DFT results

r2SCAN meta-GGA gives titanium selenide (Ti2Se) (P63/mmc) a cell length a of 3.284 Å, a cell length c of 11.27 Å, a density ρ of 5.513 g/cm3 and a mean nearest-neighbour (NN) spacing of 2.592 Å.
rVV10 gives SiSe2 (Ibam) (external pressure of 6 GPa) a computed E_g (direct) of 1.373 eV.
vdW-DF3-opt1 gives magnesium zinc indium fluoride (MgZnIn2F6) (Fm-3m) a formation energy of -2.50 eV/atom.
r2SCAN meta-GGA gives scandium indium calcium selenide (ScInCaSe3) (Cmcm) an electron effective mass m* of 0.63 m_e.